First-principles data

Q: What does r²SCAN+rVV10 give for Sb at the Sn position (Sb_Sn) in tin ditelluride (I4/mmm, no. 139) (1 out of 10)?
A: The density of states within about 0.4 eV of the Fermi level is 0.512 states/eV per atom.

Q: What does LDA give for Ti at the vanadium position (Ti_V) in V4W5 (I4/mmm, no. 139) (Ti doping level: 12.5%)?
A: The density of states within about 0.4 eV of the Fermi level is 0.847 states/eV per atom.

Q: What does r²SCAN+SOC give for a neutral Ir vacancy (site 2 of 3) in Ir5In3 (Cmmm) (32-atom cell)?
A: The density of states within about 0.4 eV of the Fermi level is 0.814 states/eV per atom.

Q: What does PBEsol give for Lu at the Y position (Lu_Y) in Y2CuAs2 (P63/mmc, no. 194) (1 out of 12)?
A: The density of states within about 0.4 eV of the Fermi level is 0.309 states/eV per atom.

Q: What does PBEsol give for CuFeCoSn2 (Pmma, no. 51)?
A: The density of states within about 0.4 eV of the Fermi level is 0.876 states/eV per atom, the spin polarisation near the Fermi level is -18.90 %, the shear modulus (Hill average) is 69.22 GPa, the Young's modulus (Hill average) is 177.6 GPa, the highest zone-centre vibration of the computed cell is 291.6 cm⁻¹ and the largest spin moment on one atom is 1.414 μB.

Q: What does LDA give for P at the N position (P_N) (next to 1 Ti and 5 Zr) in ordered Zr0.75Ti0.25N (I4/mmm, no. 139) (1 out of 16)?
A: The density of states within about 0.4 eV of the Fermi level is 0.410 states/eV per atom.

Task: estimate the HISS result for Sc9Al3O2 (P-3m1, no. 164).
Answer: density of states within about 0.4 eV of the Fermi level 0.730 states/eV per atom

Task: estimate the HSE06 result for TiNb2Mo5 (I4/mmm).
Answer: density of states within about 0.4 eV of the Fermi level 0.654 states/eV per atom

Task: estimate the HISS result for the neutral Ni vacancy (V_Ni) in ScNi4Ga (F-43m, no. 216) (24-atom simulation cell).
Answer: density of states within about 0.4 eV of the Fermi level 0.428 states/eV per atom

Q: What does HSE03 give for delta′-niobium nitride (P63/mmc, no. 194)?
A: The density of states within about 0.4 eV of the Fermi level is 0.161 states/eV per atom.

Task: estimate the r²SCAN+rVV10 result for Sr2Fe2OSe2F2 (I4/mmm, no. 139) (remark: doubtful: the run may have ended in a false, metastable or unconverged electronic or spin state).
Answer: density of states within about 0.4 eV of the Fermi level 0.222 states/eV per atom and spin polarisation near the Fermi level -93.02 %

Task: estimate the r²SCAN+D3(BJ) result for Pt2PdSe6 (P-31m, no. 162).
Answer: density of states within about 0.4 eV of the Fermi level 0.261 states/eV per atom

Task: estimate the r2SCAN result for Sn at the Al position (Sn_Al) in Co2FeAl (Fm-3m, no. 225) (1 out of 8) (remark: doubtful).
Answer: density of states within about 0.4 eV of the Fermi level 0.320 states/eV per atom and spin polarisation near the Fermi level 11.83 %

Task: estimate the HSE06 result for Ti2Ru3Ga (P4/mmm, no. 123) (remark: doubtful).
Answer: density of states within about 0.4 eV of the Fermi level 0.286 states/eV per atom

Q: What does r²SCAN+rVV10 give for orthogersdorffite (nickel arsenic sulfide)?
A: The density of states within about 0.4 eV of the Fermi level is 0.538 states/eV per atom.

Q: What does mTASK give for Ag5AuO4 (C2/m)?
A: The density of states within about 0.4 eV of the Fermi level is 0.487 states/eV per atom.

Task: estimate the r2SCAN result for the neutral Y vacancy (V_Y) (6-fold site) in Y8GeAs3Te3 (R-3m, no. 166) (30-atom simulation cell).
Answer: density of states within about 0.4 eV of the Fermi level 0.354 states/eV per atom

Q: What does HSE06 give for a neutral Y vacancy in Y2AgSn (P4/mmm) (32-atom cell)?
A: The density of states within about 0.4 eV of the Fermi level is 0.540 states/eV per atom.

Q: What does r2SCAN give for Cu at the Fe position (Cu_Fe) (next to 6 Fe, 5 Mn and 3 Ni) in Mn3Fe3Ni (R3m, no. 160) (1 out of 12) (remark: doubtful: the cells may be in different spin or electronic states, so their differences needn't come from the stated change)?
A: The density of states within about 0.4 eV of the Fermi level is 0.780 states/eV per atom, the spin polarisation near the Fermi level is -48.19 %, the net spin moment of the cell is 76.53 μB and the largest spin moment on one atom is 3.719 μB.

Q: What does r2SCAN give for Sr2RuRhGe2 (P-4m2, no. 115)?
A: The density of states within about 0.4 eV of the Fermi level is 0.503 states/eV per atom.

Q: What does MS1 give for a neutral Al-on-Nb antisite defect (Al_Nb) (site 3 of 3) in Nb3CrAl2C2 (P3m1, no. 156) (32-atom simulation cell)?
A: The density of states within about 0.4 eV of the Fermi level is 0.416 states/eV per atom.

Task: estimate the r2SCAN result for FeCuTi4Si4 (Cm, no. 8).
Answer: density of states within about 0.4 eV of the Fermi level 0.619 states/eV per atom and energy of mixing from FeTi2Si2 and CuTi2Si2 in the C2/m structure 25.23 meV/atom

Task: estimate the HSE06 result for neutral interstitial N (N_i) in Mg2FeO4 (I41/amd, no. 141) (28-atom simulation cell).
Answer: density of states within about 0.4 eV of the Fermi level 0.000 states/eV per atom, net spin moment of the cell 19 μB and largest spin moment on one atom 3.988 μB

Task: estimate the BEEF-vdW result for a neutral Mo-on-vanadium antisite defect (Mo_V) in VMo2 (Cmcm, no. 63) (36-atom simulation cell).
Answer: density of states within about 0.4 eV of the Fermi level 0.599 states/eV per atom